First-principles data

| Crystal | Case | Theory | Remark | Ground-state Bader charge of O [e] | Bader atomic charge q(O) in the core-hole final state, hole charge counted [e] | max–min spread in initial-state O 1s chemical shifts among like atoms [eV] |
|---|---|---|---|---|---|---|
| SiO₂ (amorphous, Si-CH₃ coverage 4.1 nm⁻²) | surface O atom (bonded to 2 Si, and to Hf of the adsorbate; 1.5 Å below the adsorbate-free surface's top heavy atom; one of 2 alike) beside intact adsorbed HfI4, adsorbed at an areal density of 0.69/nm² | r2SCAN on r2SCAN+rVV10 geometries | one small patch, and a learned potential made the glass; at best metastable, as a reacted form is lower | -1.62 | -0.94 | 0.24 |